First-principles data

crystal & space group & system & method & remark & result & observed \\
\hline
neutral Rb atom interacting with a neutral Au atom in vacuum & - & b = 0 trajectory on the lowest electronic state found, as a function of relative translational energy & scalar-relativistic CCSD(T) & not checked against measurements & distance of closest approach r_0 at E = 1 eV 2.076 angstrom; distance of closest approach r_0 at E = 3 eV 1.954 angstrom; distance of closest approach r_0 at E = 10 eV 1.730 angstrom; distance of closest approach r_0 at E = 30 eV 1.481 angstrom; distance of closest approach r_0 at E = 100 eV 1.201 angstrom; distance of closest approach r_0 at E = 300 eV 0.959 angstrom & - \\
an isolated pair of neutral Cu and Pb atoms & - & lowest electronic state found, relative to the separate atoms & scalar-relativistic LDA & not checked against measurements; lacks spin-orbit coupling, which matters here & interaction energy at a separation of 1 Å 195.3 eV; interaction energy at a separation of 1.1 Å 122.5 eV; interaction energy at a separation of 1.2 Å 76.30 eV; interaction energy at a separation of 1.3 Å 47.52 eV; interaction energy at a separation of 1.4 Å 29.43 eV; interaction energy at a separation of 1.5 Å 17.90 eV & - \\
O-deficient, Al-doped monoclinic Hf0.5Zr0.5O2 (P21/c), 6.25% of cation sites holding Al and 1.56% of O sites empty for charge neutrality & - & in-plane lattice fixed to the polar phase's (001) plane at +2% biaxial strain, most stable orientation of this phase, one Hf15Zr15Al2O63 special quasirandom structure & r²SCAN+rVV10 & not checked against measurements & shortest lattice parameter of the pseudocubic cell 5.119 angstrom; intermediate pseudo-cubic cell parameter 5.120 angstrom; longest pseudocubic lattice parameter 5.345 angstrom & - \\
cubic In2O3 (Ia-3) doped with 1.9×10²¹ cm⁻³ Sb (6.25% of the In sites) & - & charge-neutral periodic doping, site bonded to 6 oxygen atoms, cell fixed to the undoped r2SCAN lattice, no spin-orbit interaction & r2SCAN meta-GGA & not checked against measurements; the conduction band edge is ill-defined & doping-induced energy shift of the bottom level of the split CB edge manifold -0.610 eV; spectral weight carried by the lowest level arising from the conduction-band-edge splitting 78 %; doping-induced shift of the second-lowest level of the split conduction band edge 1.497 eV; spectral weight of the second-lowest level of the split conduction band edge 20 % & - \\
gaseous P(tBu)Cl2⁺ & - & doublet, cation of: (tert-butyl)dichlorophosphine & ωB97X-D3(BJ) & - & q_Hirshfeld(P) 0.43 e; t-butyl Hirshfeld charge 0.31 e; Hirshfeld net atomic charge on each chlorine 0.13 e; P Hirshfeld spin population 0.58; Hirshfeld spin population on the tert-butyl ligand 0.15; Hirshfeld spin on each Cl 0.14 & - \\
wurtzite GaN & P63mc & B on Ga's site, with the pure elements as reservoirs & HSE06 hybrid DFT & not checked against measurements & formation energy (E_F = E_g/2) 0.58 eV; ground-state defect charge for E_F − E_V = E_g/2 0.00 e; defect formation energy of the 0 charge state for E_F at the valence band edge 0.58 eV & - \\
(100) ScF3 at the fivefold site & - & reaction Sc(PMe3)2* + 3 F* → Sc vacancy + ScF3(PMe3)2(g) at a top Sc atom (originally bonded to 5 F), lateral cell area of 1.62 nm² & HSE06-D3(BJ)//r²SCAN+rVV10 & not checked against measurements; a state may be metastable; includes a rearrangement of the surface; the vacancy's form may be peculiar to r2SCAN+rVV10 & energy required for desorption of the etch product 4.35 eV & - \\
In-doped wurtzite Al0.83Sc0.17N with In on 8.33% of cation sites & - & fully relaxed, single Al36Sc8In4N48 SQS & r²SCAN+rVV10 & not checked against measurements & lattice parameter a 3.212 angstrom; c 5.069 angstrom & - \\
TaN & P-6m2 & free-standing 0.46 nm diameter [10-10] nanowire, 8 atoms per repeat, as Ta4N4, 300 K, current along the wire & PBEsol + non-self-consistent spin-orbit coupling on rescaled r²SCAN geometries & not checked against measurements; partly reconstructed from the ideal cut; gapped, so only thermal carriers conduct and the value is very unsure & ballistic Landauer conductance 0.000 G₀; area-specific ballistic conductance G_bal/A 0.000 ×10¹⁵ S/m²; conductance per unit cross section relative to bulk in the ballistic limit 0.0007; bulk-normalized conductivity (CRTA, same τ as bulk) 0.0002 & - \\
the gas-phase dissociative electron attachment e⁻ + Si(NMe2)2(OH) → Si(NMe2)(OH) + NMe2⁻ & - & - & ωB97M-V//ωB97X-D3(BJ) & not checked against measurements & thermochemical threshold E_th(0 K) 1.24 eV & - \\
cubic copper (Cu) & Fm-3m & interstitial He atom, alternative low-energy site, He coordinated by 6 Cu, 1.79 Å from the nearest ideal Cu position & r²SCAN+rVV10 on rescaled r²SCAN geometries & not checked against measurements & E − E_ref (no ZPE, ref. = most stable site in r2SCAN, with He adjacent to 4 Cu) 0.04 eV & - \\
alpha-quartz germanium oxide & P3_121 & vacancy–H defect pair (Va(Ge)–H(i)), charge state -1 & r2SCAN meta-GGA & such values missed their lab check & O 1s binding-energy shift from the defect-free crystal in the initial-state approximation (average of 2 atoms 3.6 Å from the defect center) -0.51 eV; O 1s E_B(defective) − E_B(pristine) in the initial-state picture for an atom 4.2 Å from the defect centre -0.78 eV; O 1s E_B(defective) − E_B(pristine) in the initial-state picture for an atom 4.3 Å from the defect centre -0.96 eV; O 1s E_B(defective) − E_B(pristine) in the initial-state picture for an atom 4.7 Å from the defect centre -0.99 eV & - \\
rutile tin(IV) oxide & P4_2/mnm & Mg on the Sn site, charge 0, spin 1, about C2v symmetry, nucleus: Sn with 6 O at 1.99 to 2.18 Å, 2.18 Å from the atom with the most spin, mean of 2 alike & PBEsol on HSE06 geometries & not a gapped ground state in this method & Voronoi atomic spin population ρ -0.007 electrons & - \\
monoclinic RhZn13 & C2/m & r2SCAN-relaxed structure, c < b < a & PBEsol + Boltzmann transport with a constant mean free path & not checked against measurements & orbital magnetoresistance with the field perpendicular to the current (three-axis average, field × mean free path = 100 T nm) 2.9 %; orbital magnetoresistance with the field perpendicular to the current (three-axis average, field × mean free path = 1000 T nm) 53 %; three-axis-averaged longitudinal orbital magnetoresistance at Bλ = 100 T·nm 1.3 %; three-axis-averaged longitudinal orbital magnetoresistance at Bλ = 1000 T·nm 25 % & - \\
a-InGaO (In:Ga = 1:2) & - & In atom (bonded to 5 O; 3.94 Å from the defect) at an O vacancy (charge 0; the missing O was bonded to 4 Ga; nearest metals Ga at 1.8 Å, Ga at 2.1 Å, Ga at 2.3 Å, Ga at 2.3 Å and Ga at 3.2 Å) & r2SCAN meta-GGA & not checked against measurements; a learned potential made the glass; with the core hole its sign may differ & In 1s binding energy shift in the initial-state approximation, relative to the In mean in the pristine film -0.19 eV; change in the atom's initial-state In 1s binding energy on introducing the defect -0.15 eV & - \\
the gas-phase dissociation GaH2(OiPr) → GaH2 + OiPr & - & - & PBE0-D3(BJ)//ωB97X-D3(BJ) & not checked against measurements & bond cleavage energy at 0 K 3.88 eV & - \\
hydroxylated α-Al2O3(0001) with 15.3 bridging OH/nm² & - & reaction O-AlMe(OiPr)* + O3 → O-Al(OiPr)(OOOMe)* (oxidant's insertion; following O-H* + AlMe2(OiPr) → O-AlMe(OiPr)* + CH4; the grafted Al is bonded to one O and one OH of the surface), 1.37 nm² slab cell & rev-vdW-DF2//r²SCAN+rVV10 & not checked against measurements; a barrierless path may exist; a higher saddle may lie on the way; a lower path may exist; its electronic state is in doubt; one determinant describes ozone poorly; the saddle covers only a later part of the step; the saddle may be that of another motion & E_act, measured from the start of the reaction coordinate 0.08 eV; TS energy vs. separated reactants -0.95 eV; activation energy of the reverse reaction 2.33 eV & - \\
addition reaction MoOCl3 + HCl → Mo(OH)Cl4 in the gas phase & - & - & transition-state theory with Eckart tunneling on ωB97M-V//ωB97X-D3(BJ) & not checked against measurements; may be far slower at low pressure & log10 of the per-collision reaction probability at 100 °C in the high-pressure limit -12.4; log10 of the per-collision reaction probability at 200 °C in the high-pressure limit -10.8; log10 of the per-collision reaction probability at 300 °C in the high-pressure limit -9.7; log10 of the per-collision reaction probability at 400 °C in the high-pressure limit -9.0 & - \\
breaking of the silicon-silicon bond in Si(SiH3)2(OH)-SiH3 (a molecular model of silicon) by the H2F3⁻ ion in water & - & explicit solvation by 3 further H2O, 1 mol dm⁻³ etchant, by an associative mechanism & B3LYP-D4/C-PCM & this method missed its lab check & ΔG at 25 °C from the lower to the upper of the two points defining the ωB97M-V barrier 101.8 kJ mol⁻¹ & - \\
gaseous TiCl(NH2)2 & - & name: diamidochlorotitanium & B2GP-PLYP-D3(BJ)//ωB97X-D3(BJ) & not checked against measurements; spin-contaminated; an electronic state is unsure & vertical first electron affinity -0.01 eV & - \\
reaction Pt(CH3)2(cod)* → Pt(CH3)2* + cod* on Si-terminated PtSi(011) (axes b < a < c) & - & cod: 1,5-cyclooctadiene & rev-vdW-DF2 & this method missed its lab check; it probably has a faster way to split; DFT didn't follow the whole path; the saddle is mainly another motion than the bond's breaking & barrier height from the adsorbed reactant to the transition state 1.01 eV; TS energy vs. gas-phase reactant -1.02 eV & - \\
loss of one Cl atom from adsorbed Al(CH3)2ClF to the Al/Rh-terminated RhAl(110) surface, leaving Al(CH3)2F* and Cl* & - & - & RPBE//rev-vdW-DF2 & - & barrier height from the adsorbed reactant to the transition state 0.41 eV & - \\
reactant complex of the gas-phase reaction Hf(MeCp)2(CH3)2 + HOSiH2OSiH2OH → Hf(OSiH2OSiH2OH)(MeCp)(CH3)2 + MeCpH & - & singlet; path: direct proton transfer from the second OH; second reactant: a molecular model of a pair of neighbouring silanols; surface modeled: silica; MeCpH: 1-methylcyclopentadiene & ωB97X-D3(BJ) & - & hydrogen-carbon bond order from Mayer analysis for the bond that the reaction forms 0.00; distance between the H and O atoms that become bonded in the reaction 2.18 angstrom; hydrogen-oxygen bond order from Mayer analysis for the bond that the reaction forms 0.05 & - \\
the gas-phase dissociative ionization e⁻ + GeEt4 → GeEt3⁺ + C2H5 + 2 e⁻ & - & - & PBE0-D3(BJ)//ωB97X-D3(BJ) & not checked against measurements & thermochemical threshold E_th(0 K) 9.17 eV & - \\
gas-phase reaction AlCl3(C2H4) → AlCl3 + C2H4 & - & - & a collision-limit estimate on CCSD(T)//PBE0-D3(BJ) & not checked against measurements & log10 of the upper-bound first-order rate constant (s⁻¹) in the high-pressure limit at 200 °C 11.5; log10 of the upper-bound first-order rate constant (s⁻¹) in the high-pressure limit at 300 °C 12.4; log10 of the upper-bound first-order rate constant (s⁻¹) in the high-pressure limit at 400 °C 13.0 & - \\
clean Cu(111) vs. SiOCH modelled as methylated a-SiO2 with 2.8 Si-CH3/nm² and 1.4 OH/nm² & - & initial uptake of bis(ethylcyclopentadienyl)ruthenium after the inhibitor benzenethiol (100 Pa; a layer with a one-molecule gap in each cell wherever it stays), precursor gas at 10 Pa & transition-state theory on optB88-vdW//r²SCAN+rVV10 (no better than guessing on published processes) & r2SCAN+rVV10 missed its lab check on sticking probabilities; first steps on ideal surfaces, not a film's selectivity; one patch of a glass that a learned potential made; the slab may have a lower form; this approach missed its lab check on selectivity; uptake on Cu(111) may be too high; uptake on SiOCH may be too high & log10 of the relative uptake rate on Cu(111) versus SiOCH at 250 °C -9.7 & - \\
Hf(NEtMe)4 adsorbed on TiN(111), with a full layer of O in the places of the next N & - & coverage 0.68 per nm², intact & r²SCAN+rVV10 & an idealized termination; a bond of the surface opens & net QTAIM charge of the adsorbate 0.30 e; Δφ upon adsorption -2.13 eV & - \\
gaseous Hf(vinyl)4 & - & name: tetravinylhafnium & ωB97M-V//ωB97X-D3(BJ) & - & C 2p character of the vertically ionized orbital 65 %; Hf 5d character of the vertically ionized orbital 16 %; H 1s character of the vertically ionized orbital 10 %; C 2s character of the vertically ionized orbital 5 %; RMS radius of the orbital vacated by vertical ionization 2.4 angstrom & - \\
amorphous-phase InGaZnO4 & - & O atom (bonded to 3 In and 1 Ga at 1.90 to 2.29 Å), melt-quench model no. 5, without defects & r2SCAN meta-GGA & such values missed their lab check; a learned potential made the glass & ¹⁷O quadrupolar coupling constant C_Q -3.22 MHz; electric field gradient asymmetry parameter 0.32 & - \\
clean Ir(111) surface & - & S atom (bonded to 2 O, and to 2 Ir of the surface) of intact adsorbed SO2, adsorbate coverage of 0.98 per nm² & r²SCAN ΔSCF on r²SCAN+rVV10 geometries & - & S 2p3/2 binding energy (referenced to the Fermi level, calibrated to one measured line) 165.16 eV & - \\
rs-GaN with 8.33 cation% Zn and 8.33 cation% Ti & - & fully relaxed, single Ga40Zn4Ti4N48 SQS & r2SCAN meta-GGA & the same calculation in HSE06 missed its lab check & theoretical band gap (counting any defect levels) 1.46 eV & - \\
orthorhombic dinickel silicide (Ni2Si) & Pnma & (011) surface, outer planes as cut: Si2/Ni2/Ni2/Ni2 at depths of 0.0/0.2/1.0/1.4 Å, axes: 5.0 × 3.7 × 7.0 Å & r²SCAN+rVV10//rev-vdW-DF2 & not checked against measurements & work function 4.91 eV & Ni2Si (Pnma): work function 4.9 eV \\